Simulation summary

r²SCAN+rVV10 run on Rb2U2SnSe6 [C2/m, #12] finished: abs(m_spin) on U (SOC) = 1.90 μ_B, total spin magnetization with SOC = 3.77 μB per formula unit
r2SCAN run on Ca2Sc4Bi3O2 [I4/mmm, #139] finished: abs(m_spin) on Sc (SOC) = 0.21 μ_B